DFT results

According to r²SCAN+rVV10, Pca2₁ HfO₂ ((111) film at +3% biaxial strain, uniform polarization reversal with the polar and spacer layers swapping roles) (remark: this method missed its lab check; real films switch at far lower fields) has an Ec,int from the path's maximum slope, forward direction of 11.1 MV/cm and an intrinsic coercive field from the maximum slope of the switching path, backward of 11.1 MV/cm.
According to r²SCAN+rVV10, the polar Pca2₁ phase of HfO₂ with 6.25 cat.% In and compensating vacancies on 1.56% of O sites (stress-free, one quasi-random Hf30In2O63 cell, uniform polarization reversal through the tetragonal structure) (remark: this method missed its lab check; real films switch at far lower fields) has an Ec,int from the path's maximum slope, forward direction of 16.3 MV/cm and an intrinsic coercive field from the maximum slope of the switching path, backward of 16.6 MV/cm.
According to r²SCAN+rVV10, Ti-substituted Pca2₁ HfO₂, 18.8% of cation sites (stress-free, one quasi-random Hf26Ti6O64 cell, uniform polarization reversal through the tetragonal structure) (remark: this method missed its lab check; the tetragonal structure is distorted; real films switch at far lower fields) has an Ec,int from the path's maximum slope, forward direction of 17.0 MV/cm and an intrinsic coercive field from the maximum slope of the switching path, backward of 11.7 MV/cm.
According to DFT (LDA), polar orthorhombic (Pca21) Hf0.5Zr0.5O2 with Ca on 3.12% of the cation sites and compensating vacancies on 1.56% of the O sites ((001) film at 0% biaxial strain, one quasi-random Zr16Hf15CaO63 cell, uniform polarization reversal through the tetragonal structure) (remark: the same calculation in r2SCAN+rVV10 missed its lab check; real films switch at far lower fields) has an Ec,int from the path's maximum slope, forward direction of 9.7 MV/cm and an intrinsic coercive field from the maximum slope of the switching path, backward of 8.2 MV/cm.
According to DFT-r2SCAN, Ti-substituted Pca2₁ Hf₀.₅Zr₀.₅O₂, 6.25% of cation sites ((111) film at -2% biaxial strain, one quasi-random Hf15Zr15Ti2O64 cell, uniform polarization reversal with oxygen crossing the cation planes, through Pbcm) (remark: the same calculation in r2SCAN+rVV10 missed its lab check; real films switch at far lower fields) has an Ec,int from the path's maximum slope, forward direction of 15.1 MV/cm and an intrinsic coercive field from the maximum slope of the switching path, backward of 14.7 MV/cm.
According to r²SCAN+rVV10, polar orthorhombic ZrO₂ (space group Pca2_1) with 3.12% of the cations replaced by Lu and 3.12% by Nb (stress-free, one quasi-random Zr30LuNbO64 cell, uniform polarization reversal through the tetragonal structure) (remark: this method missed its lab check; real films switch at far lower fields) has an Ec,int from the path's maximum slope, forward direction of 10.4 MV/cm and an intrinsic coercive field from the maximum slope of the switching path, backward of 10.4 MV/cm.
According to DFT-r2SCAN, the polar Pca2₁ phase of HfO₂ with 3.12 cat.% Ni and compensating vacancies on 1.56% of O sites (stress-free, one quasi-random Hf31NiO63 cell, uniform polarization reversal with the polar and spacer layers swapping roles) (remark: the same calculation in r2SCAN+rVV10 missed its lab check; another path to the same state is lower; real films switch at far lower fields) has an Ec,int from the path's maximum slope, forward direction of 18.6 MV/cm and an intrinsic coercive field from the maximum slope of the switching path, backward of 14.4 MV/cm.
According to DFT (LDA), wurtzite-type Zn₀.₆₇Mg₀.₃₃O substituted with sodium on 4.17% of the cation sites and compensating oxygen vacancies on 2.08% of the oxygen sites (stress-free, one quasi-random Zn30Mg16Na2O47 cell, uniform polarization reversal through the layered hexagonal structure) (remark: the same calculation in r2SCAN+rVV10 missed its lab check; real films switch at far lower fields) has an Ec,int from the path's maximum slope, forward direction of 10.6 MV/cm and an intrinsic coercive field from the maximum slope of the switching path, backward of 11.0 MV/cm.
According to DFT (LDA), oxygen-deficient wurtzite Zn₀.₆₇Mg₀.₃₃O (2.08% of O sites vacant, no charge compensation) (stress-free, one quasi-random Zn32Mg16O47 cell, uniform polarization reversal through the layered hexagonal structure) (remark: the same calculation in r2SCAN+rVV10 missed its lab check; real films switch at far lower fields) has an Ec,int from the path's maximum slope, forward direction of 12.7 MV/cm and an intrinsic coercive field from the maximum slope of the switching path, backward of 13.0 MV/cm.
At the DFT-r2SCAN level, polar orthorhombic ZrO₂ (space group Pca2_1) with 6.25% of the cations replaced by Y and 6.25% by Nb ((001) film at -2% biaxial strain, one quasi-random Zr28Y2Nb2O64 cell, uniform polarization reversal with oxygen crossing the cation planes, through Pbcm) (remark: the same calculation in r2SCAN+rVV10 missed its lab check; real films switch at far lower fields) shows an Ec,int from the path's maximum slope, forward direction of 14.4 MV/cm and an intrinsic coercive field from the maximum slope of the switching path, backward of 14.1 MV/cm.
At the DFT-r2SCAN level, the polar Pca2₁ phase of Hf₀.₅Zr₀.₅O₂ with 9.38 cat.% Ni and compensating vacancies on 4.69% of O sites (stress-free, one quasi-random Zr15Hf14Ni3O61 cell, uniform polarization reversal through the tetragonal structure) (remark: the same calculation in r2SCAN+rVV10 missed its lab check; real films switch at far lower fields) shows an Ec,int from the path's maximum slope, forward direction of 8.5 MV/cm and an intrinsic coercive field from the maximum slope of the switching path, backward of 4.1 MV/cm.
At the DFT-PBEsol level, polar orthorhombic Hf₀.₅Zr₀.₅O₂ (space group Pca2_1) with 12.5% of the cations replaced by Al and 12.5% by Ta (stress-free, one quasi-random Hf12Zr12Al4Ta4O64 cell, uniform polarization reversal with oxygen crossing the cation planes, through Pbcm) (remark: the same calculation in r2SCAN+rVV10 missed its lab check; real films switch at far lower fields) shows an Ec,int from the path's maximum slope, forward direction of 15.4 MV/cm and an intrinsic coercive field from the maximum slope of the switching path, backward of 16.4 MV/cm.
At the DFT (LDA) level, AlN (wurtzite), La content 16.7% of cation sites ((0001) film at 0% biaxial strain, one quasi-random Al40La8N48 cell, uniform polarization reversal through the layered hexagonal structure) (remark: the same calculation in r2SCAN+rVV10 missed its lab check; real films switch at far lower fields) shows an Ec,int from the path's maximum slope, forward direction of 40.8 MV/cm and an intrinsic coercive field from the maximum slope of the switching path, backward of 39.2 MV/cm.
According to DFT (LDA), the polar Pca2₁ phase of ZrO₂ with 6.25 cat.% Al and compensating vacancies on 1.56% of O sites ((001) film at -3% biaxial strain, one quasi-random Zr30Al2O63 cell, uniform polarization reversal through the tetragonal structure) (remark: the same calculation in r2SCAN+rVV10 missed its lab check; real films switch at far lower fields) has an Ec,int from the path's maximum slope, forward direction of 12.2 MV/cm and an intrinsic coercive field from the maximum slope of the switching path, backward of 7.8 MV/cm.
At the DFT-r2SCAN level, polar orthorhombic (Pca21) Hf0.5Zr0.5O2 with Lu on 12.5% of the cation sites and Ta on 12.5% of the cation sites (stress-free, one quasi-random Hf12Zr12Lu4Ta4O64 cell, uniform polarization reversal with the polar and spacer layers swapping roles) (remark: the same calculation in r2SCAN+rVV10 missed its lab check; another path to the same state is lower; real films switch at far lower fields) shows an Ec,int from the path's maximum slope, forward direction of 11.5 MV/cm and an intrinsic coercive field from the maximum slope of the switching path, backward of 12.2 MV/cm.
According to r²SCAN+rVV10, the polar Pca2₁ phase of Hf₀.₅Zr₀.₅O₂ with 6.25 cat.% Ga and compensating vacancies on 1.56% of O sites ((001) film at +2% biaxial strain, one quasi-random Hf15Zr15Ga2O63 cell, uniform polarization reversal with oxygen crossing the cation planes, through Pbcm) (remark: this method missed its lab check; real films switch at far lower fields) has an Ec,int from the path's maximum slope, forward direction of 17.2 MV/cm and an intrinsic coercive field from the maximum slope of the switching path, backward of 15.7 MV/cm.